{"compound": "CuBSeS", "space_group": "Cc", "system": "temperature: 300, bands: hse06, carriers: holes, doping: 19", "method": "r2SCAN's bands fitted to HSE06's (with spin-orbit coupling)", "band gap of the bands used, in HSE06 with spin-orbit coupling [eV]": 2.36}
{"compound": "GeSiSbP3", "space_group": "Pnma, #62", "system": "temperature: 300, bands: hse06, carriers: holes, doping: 19", "method": "r2SCAN's bands fitted to HSE06's (with spin-orbit coupling)", "band gap of the bands used, in HSE06 with spin-orbit coupling [eV]": 1.90}
{"compound": "BeTe", "space_group": "P4/nmm, #129", "system": "temperature: 300, bands: hse06, carriers: holes, doping: 19", "method": "r2SCAN's bands fitted to HSE06's (with spin-orbit coupling)", "band gap of the bands used, in HSE06 with spin-orbit coupling [eV]": 1.82}
{"compound": "Th3Sb4", "space_group": "I-43d", "system": "temperature: 600, bands: hse06, carriers: electrons, doping: 19", "method": "r2SCAN's bands fitted to HSE06's (with spin-orbit coupling)", "band gap of the bands used, in HSE06 with spin-orbit coupling [eV]": 0.06}
{"compound": "ZnAl2As4", "space_group": "Pna21, #33", "system": "temperature: 300, bands: hse06, carriers: holes, doping: 19", "method": "r2SCAN's bands fitted to HSE06's (with spin-orbit coupling)", "band gap of the bands used, in HSE06 with spin-orbit coupling [eV]": 1.87}
{"compound": "Li2CdGeTe4", "space_group": "I-42m, #121", "method": "r2SCAN's bands fitted to HSE06's (with spin-orbit coupling)", "band gap of the bands used, in HSE06 with spin-orbit coupling [eV]": 1.27}
{"compound": "TeO2", "space_group": "P21/c, #14", "system": "temperature: 300, bands: hse06, carriers: holes, doping: 19", "method": "r2SCAN's bands fitted to HSE06's (with spin-orbit coupling)", "band gap of the bands used, in HSE06 with spin-orbit coupling [eV]": 3.43}
{"compound": "LiIrS2", "space_group": "P-3m1, #164", "system": "temperature: 300, bands: hse06, carriers: holes, doping: 19", "method": "r2SCAN's bands fitted to HSE06's (with spin-orbit coupling)", "band gap of the bands used, in HSE06 with spin-orbit coupling [eV]": 2.20}